We ran r²SCAN on Ge at the (11-22)[1-100] symmetric tilt grain boundary in hcp Ru (substituting for Ru 2.3 Å from the boundary plane, one solute atom per 0.95 nm²) (remark: this method missed its lab check) and found that its segregation energy from a substitutional site in bulk Ru (negative if bound) is -0.10 eV.